1. clean, flat bcc W(100) surface, 161 Å² surface cell: LAK + Boltzmann transport (remark: the same calculation in r2SCAN missed its lab check; the bare face reconstructs in this cell) diffuseness 1 - p of electron scattering (share of drift momentum lost, 0 if specular) 0.361, added resistivity times thickness per surface of a thick film 8.27 μΩ cm nm, diffuseness 1 - p of electron scattering (share of drift momentum lost, 0 if specular) (before relaxation) 0.586, added resistivity times thickness per surface of a thick film (if it were fully diffuse) 22.93 μΩ cm nm
2. hcp Ru(0001) with one adsorbed N atom per cell, 101 Å² surface cell: r²SCAN + Boltzmann transport (remark: this method missed its lab check) diffuseness 1 - p of electron scattering (share of drift momentum lost, 0 if specular) 0.443, added resistivity times thickness per surface of a thick film 3.17 μΩ cm nm, diffuse-scattering cross-section per defect 41.4 Å², rise in resistivity times thickness over the clean surface's, scaled to one defect per nm² 2.96 μΩ cm nm
3. Mo/Si-terminated A15 Mo3Si(100) with one adsorbed O atom per cell, 95 Å² surface cell: LAK + Boltzmann transport (remark: the same calculation in r2SCAN missed its lab check on pure metals) diffuseness 1 - p of electron scattering (share of drift momentum lost, 0 if specular) 0.336, added resistivity times thickness per surface of a thick film (averaged over current directions) 6.77 μΩ cm nm, added resistivity times thickness per surface of a thick film (current along the less resistive of two perpendicular surface axes) 6.69 μΩ cm nm, added resistivity times thickness per surface of a thick film (current along the more resistive of two perpendicular surface axes) 6.84 μΩ cm nm, diffuse-scattering cross-section per defect 22.5 Å², rise in resistivity times thickness over the clean surface's, scaled to one defect per nm² 4.54 μΩ cm nm
4. one oxygen atom per cell adsorbed on MnP-type PdSi(010), 137 Å² surface cell: PBEsol + Boltzmann transport (remark: the same calculation in r2SCAN missed its lab check on pure metals) diffuseness 1 - p of electron scattering (share of drift momentum lost, 0 if specular) 0.712, added resistivity times thickness per surface of a thick film (averaged over current directions) 16.65 μΩ cm nm, added resistivity times thickness per surface of a thick film (current along [100]) 13.16 μΩ cm nm, added resistivity times thickness per surface of a thick film (current along [001]) 20.12 μΩ cm nm, diffuse-scattering cross-section per defect 37.6 Å², rise in resistivity times thickness over the clean surface's, scaled to one defect per nm² 8.78 μΩ cm nm
5. Ta-adsorbed fcc Cu(100), 1 Ta atom per simulation cell, 102 Å² surface cell: LAK + Boltzmann transport (remark: the same calculation in r2SCAN missed its lab check) diffuseness 1 - p of electron scattering (share of drift momentum lost, 0 if specular) 0.665, added resistivity times thickness per surface of a thick film 7.59 μΩ cm nm, diffuse-scattering cross-section per defect 67.3 Å², rise in resistivity times thickness over the clean surface's, scaled to one defect per nm² 7.68 μΩ cm nm
6. one hydrogen atom per cell adsorbed on MnP-type NiSi(010), 114 Å² surface cell: PBEsol + Boltzmann transport (remark: the same calculation in r2SCAN missed its lab check on pure metals) diffuseness 1 - p of electron scattering (share of drift momentum lost, 0 if specular) 0.615, added resistivity times thickness per surface of a thick film (averaged over current directions) 13.36 μΩ cm nm, added resistivity times thickness per surface of a thick film (current along [100]) 10.28 μΩ cm nm, added resistivity times thickness per surface of a thick film (current along [001]) 16.44 μΩ cm nm, diffuse-scattering cross-section per defect 25.2 Å², rise in resistivity times thickness over the clean surface's, scaled to one defect per nm² 5.47 μΩ cm nm
7. clean, atomically flat fcc Ir(331), primitive surface cell: r²SCAN + Boltzmann transport (remark: this method missed its lab check) diffuseness 1 - p of electron scattering (share of drift momentum lost, 0 if specular) 0.815, added resistivity times thickness per surface of a thick film (averaged over current directions) 5.47 μΩ cm nm, added resistivity times thickness per surface of a thick film (current along [1-10]) 3.34 μΩ cm nm, added resistivity times thickness per surface of a thick film (current along [11-6]) 7.61 μΩ cm nm, diffuseness 1 - p of electron scattering (share of drift momentum lost, 0 if specular) (before relaxation) 0.751, added resistivity times thickness per surface of a thick film (if it were fully diffuse) 6.72 μΩ cm nm
8. hcp Ru(11-20) under a thin melt-quenched SiOCH layer, layer of 58 atoms per nm², mean of 2 samples, 80 Å² surface cell: r²SCAN + Boltzmann transport (remark: this method missed its lab check; a learned potential made the layer; some of the deposited atoms didn't stay) diffuseness 1 - p of electron scattering (share of drift momentum lost, 0 if specular) 0.804, added resistivity times thickness per surface of a thick film (averaged over current directions) 6.19 μΩ cm nm, added resistivity times thickness per surface of a thick film (current along [0001]) 3.57 μΩ cm nm, added resistivity times thickness per surface of a thick film (current along [1-100]) 8.81 μΩ cm nm
9. CaF2-type AuAl2(110) with a single adsorbed F atom per supercell, 153 Å² surface cell: PBEsol + spin-orbit coupling + Boltzmann transport (remark: the same calculation in r2SCAN missed its lab check on pure metals; the bare face reconstructs in this cell) diffuseness 1 - p of electron scattering (share of drift momentum lost, 0 if specular) 0.381, added resistivity times thickness per surface of a thick film (averaged over current directions) 7.59 μΩ cm nm, added resistivity times thickness per surface of a thick film (current along [1-10]) 6.18 μΩ cm nm, added resistivity times thickness per surface of a thick film (current along [001]) 9.07 μΩ cm nm, diffuse-scattering cross-section per defect 16.7 Å², rise in resistivity times thickness over the clean surface's, scaled to one defect per nm² 3.34 μΩ cm nm
10. pristine Si-terminated (101) surface of MnP-type IrSi, cut with its top layer 0.52 Å above the next (Si) layer, termination variant 1, primitive surface cell: r²SCAN + Boltzmann transport (remark: this method missed its lab check on pure metals) diffuseness 1 - p of electron scattering (share of drift momentum lost, 0 if specular) 0.731, added resistivity times thickness per surface of a thick film (averaged over current directions) 24.33 μΩ cm nm, added resistivity times thickness per surface of a thick film (current along [010]) 0.36 μΩ cm nm, added resistivity times thickness per surface of a thick film (current along [10-1]) 48.43 μΩ cm nm, diffuseness 1 - p of electron scattering (share of drift momentum lost, 0 if specular) (before relaxation) 0.671, added resistivity times thickness per surface of a thick film (if it were fully diffuse) 33.29 μΩ cm nm
11. pristine (211) surface of CsCl-type NiAl, primitive surface cell: LAK + Boltzmann transport (remark: the same calculation in r2SCAN missed its lab check on pure metals) diffuseness 1 - p of electron scattering (share of drift momentum lost, 0 if specular) 0.830, added resistivity times thickness per surface of a thick film (averaged over current directions) 11.99 μΩ cm nm, added resistivity times thickness per surface of a thick film (current along [01-1]) 9.49 μΩ cm nm, added resistivity times thickness per surface of a thick film (current along [1-1-1]) 14.48 μΩ cm nm, diffuseness 1 - p of electron scattering (share of drift momentum lost, 0 if specular) (before relaxation) 0.828, added resistivity times thickness per surface of a thick film (if it were fully diffuse) 14.45 μΩ cm nm
12. O/RhAl(110), CsCl-type substrate, O coverage of 4.0 atoms/nm² after random deposition and anneal, mean of 2 samples, 100 Å² surface cell: LAK + Boltzmann transport (remark: the same calculation in r2SCAN missed its lab check on pure metals; a wider cell would probably scatter more) diffuseness 1 - p of electron scattering (share of drift momentum lost, 0 if specular) 0.531, added resistivity times thickness per surface of a thick film (averaged over current directions) 15.55 μΩ cm nm, added resistivity times thickness per surface of a thick film (current along [001]) 20.27 μΩ cm nm, added resistivity times thickness per surface of a thick film (current along [1-10]) 10.84 μΩ cm nm